Simulation summary

Within r2SCAN meta-GGA, tetragonal MnAgGa2 (space group P4/mmm) is found to have a logarithmic volume derivative of the magnetic moment of 0.76 and a bulk modulus of 87.0 GPa. Ag2Au6Sb (space group Cmmm) was studied in r2SCAN meta-GGA, where its imaginary part of the interband dielectric function at 0.5 eV equals 94, its imaginary part of the interband dielectric function at 0.75 eV equals 82, its imaginary part of the interband dielectric function at 1 eV equals 58, its imaginary part of the interband dielectric function at 1.25 eV equals 39, its imaginary part of the interband dielectric function at 1.5 eV equals 24 and its imaginary part of the interband dielectric function at 2 eV equals 10. Within r2SCAN meta-GGA, rhombohedral CaPb(BO3)2 (space group R-3) is found to have a Pb 6s electron count per atom (filled states) of 0.9, a Pb 6s-band center vs. VBM (occupied states) of -7.45 eV, a Pb 6p electron count per atom (filled states) of 0.9, a Pb 6p-band center vs. VBM (occupied states) of -4.26 eV, a B 2p electron count per atom (filled states) of 1.0 and a B 2p-band center vs. VBM (occupied states) of -4.11 eV. tetragonal Ca5RhAu4 (space group P4/mmm) was studied in r2SCAN meta-GGA, where its imaginary part of the interband dielectric function at 0.5 eV equals 43, its imaginary part of the interband dielectric function at 0.75 eV equals 19, its imaginary part of the interband dielectric function at 1 eV equals 15, its imaginary part of the interband dielectric function at 1.25 eV equals 17, its imaginary part of the interband dielectric function at 1.5 eV equals 12 and its imaginary part of the interband dielectric function at 2 eV equals 6.4. Within r2SCAN meta-GGA, monoclinic Ac2HgF8 (space group C2/m) is found to have a formation enthalpy of -3.73 eV atom⁻¹. Within r²SCAN shifted to the HSE06 gap, orthorhombic Ag2TiGeO5 (space group Cmc2_1) is found to have a refractive index for 589 nm light polarised parallel to the a-axis of 2.29, a refractive index along the b axis at 589 nm of 2.27 and a refractive index n in the crystallographic c direction at λ = 589 nm of 2.25. Within HSE06 hybrid DFT, hexagonal AgNi2AuO4 (space group P-6m2) is found to have a largest magnitude of the magnetisation integrated over one Ni-centred atomic sphere of 1.32 μ_B, a largest magnitude of the magnetisation integrated over one Au-centred atomic sphere of 0.20 μ_B and a largest magnitude of the magnetisation integrated over one O-centred atomic sphere of 0.12 μ_B. CuAuF5 (space group P-1) was studied in r2SCAN meta-GGA, where its magnitude of m_s(Cu) with SOC equals 0.75 μ_B. trigonal K3PbMn2Cl9 (space group P-3m1) was studied in r²SCAN+U+rVV10, where its Mn 3d-band center vs. VBM (occupied states) equals -2.84 eV, its Cl 3p electron count per atom (filled states) equals 5.7 and its Cl 3p-band center vs. VBM (occupied states) equals -2.24 eV. Within r2SCAN meta-GGA, tetragonal Ba5Zn4Ga (space group P4/mmm) is found to have a perceptual lightness L* of 83, an a* of -3, a CIELAB b* of -2 and a C* (CIELAB color) of 4. orthorhombic SrPd6Ag6 (space group Immm) was studied in r2SCAN meta-GGA, where its absorption cross section per unit volume of a small sphere in water from 400 to 700 nm equals 24 μm²/μm³ and its absorption cross section per unit volume of a small sphere in water from 700 to 1350 nm equals 5.7 μm²/μm³. BiCuO2 (space group Immm) was studied in r2SCAN meta-GGA, where its hole eff. mass (b direction) equals 0.61 m₀, its hole effective mass along [100] equals 3.3 m₀ and its hole effective mass along [001] equals 12 m₀. Within r2SCAN meta-GGA, the 193Ir Mössbauer spectrum of tetragonal Ti2FeNiIr2In2 (space group P-4m2) is found to have a site-averaged isomer shift δ_IS (rel. to Ir metal) of 0.56 mm/s. rhombohedral MgHf4Te8 (space group R-3m) was studied in r²SCAN+rVV10, where its formation enthalpy equals -0.93 eV atom⁻¹. Within r2SCAN meta-GGA, trigonal NiRh2Zn3 (space group P-3m1) is found to have a compression modulus of 187 GPa. Within r2SCAN meta-GGA, tetragonal MgAu6Ga (space group P4/mmm) is found to have an imaginary part of the interband dielectric function at 3 eV of 10 and an imaginary part of the interband dielectric function at 5 eV of 5.3. cubic Ge3N4 (space group I-43d) was studied in r2SCAN meta-GGA, where its valence-band separation E_v1 − E_v2 equals 0.00 eV. orthorhombic BaAg2Zn5 (space group Immm) was studied in r2SCAN meta-GGA, where its Ba 5d contribution to N(E_F) in states per eV per Ba atom equals 1.05, its Ag 4d contribution to N(E_F) in states per eV per Ag atom equals 0.038 and its Zn 3d contribution to N(E_F) in states per eV per Zn atom equals 0.005. Within r²SCAN shifted to the HSE06 gap, monoclinic GdAgW2O8 (space group C2/m) is found to have a refractive index along the b axis at 589 nm of 2.18, a n (λ = 589 nm, E at 19° to c) of 2.19 and a 589 nm refractive index along an indicatrix axis inclined at 18° to a of 2.23. monoclinic Y5PS5 (space group C2/m) was studied in r2SCAN meta-GGA, where its absorption cross section per unit volume of a small sphere in water from 400 to 700 nm equals 7.1 μm²/μm³ and its absorption cross section per unit volume of a small sphere in water from 700 to 1350 nm equals 28 μm²/μm³. Within r2SCAN meta-GGA, cubic VRe (space group Pm-3m) is found to have an absorption cross section per unit volume of a small sphere in water from 400 to 700 nm of 9.1 μm²/μm³ and an absorption cross section per unit volume of a small sphere in water from 700 to 1350 nm of 4.6 μm²/μm³. Tb3DyN4 (space group Pm-3m) was studied in r2SCAN meta-GGA, where its cell volume per atom equals 14.9 Å³ per atom. triclinic C30H39N3O7 (space group P1) was studied in r²SCAN+rVV10, where its conduction-band effective mass equals 13.00 m₀. monoclinic C8H4Cu2IN5 (space group C2/c) was studied in r²SCAN+rVV10, where its valence-band separation E_v1 − E_v2 equals 0.00 eV. cubic ZrVRu2 (space group Fm-3m) was studied in r2SCAN meta-GGA, where its total magnetic moment per atom equals 0.00 Bohr magnetons per atom. Within r2SCAN meta-GGA, HfTiFe2 (space group P4/mmm) is found to have a compression modulus of 191 GPa. Within r²SCAN+rVV10, monoclinic ReI3 (space group P2_1/m) is found to have a calculated lowest direct bandgap of 0.96 eV and a calculated E_g (with SOC) of 0.90 eV. trigonal K3LiPu2O9 (space group P-3m1) was studied in r2SCAN meta-GGA, where its m* of holes parallel to the (001) plane equals 4.4 m₀ and its hole effective mass along [001] equals 1.6 m₀. Within r2SCAN meta-GGA, trigonal BaPuTiO6 (space group P-31c) is found to have a shortest Ti–O bond length of 1.97 Å, a shortest Pu–O bond length of 2.06 Å and a shortest Ba–O bond length of 2.71 Å. Within r2SCAN meta-GGA, monoclinic Pt4GaBi5 (space group C2/m) is found to have a resistivity–mean free path product along the worst axis of 27.5 ×10⁻¹⁶ Ω m². Within r2SCAN meta-GGA, tetragonal Y2Rh4Ga3Ge (space group P-4m2) is found to have an electric field gradient V_zz at Y of -0.34 ×10²¹ V/m², an electric field gradient asymmetry η at the yttrium nucleus of 0.29, an electric field gradient V_zz at Ge of -1.63 ×10²¹ V/m², an electric field gradient asymmetry η at the germanium nucleus of 0.00, a Ge quadrupolar coupling constant C_Q (absolute value) of 7.73 MHz and a position of the highest-frequency peak in the germanium NQR spectrum of 1.29 MHz. trigonal SrMgAg2Sn2 (space group P-3m1) was studied in r2SCAN meta-GGA, where its Mg quadrupolar coupling constant C_Q (absolute value) equals 1.58 MHz, its position of the highest-frequency peak in the magnesium NQR spectrum equals 0.474 MHz, its electric field gradient V_zz at Ag equals 3.99 ×10²¹ V/m², its electric field gradient asymmetry η at the silver nucleus equals 0.00, its electric field gradient V_zz at Sn equals 8.27 ×10²¹ V/m² and its electric field gradient asymmetry η at the tin nucleus equals 0.00.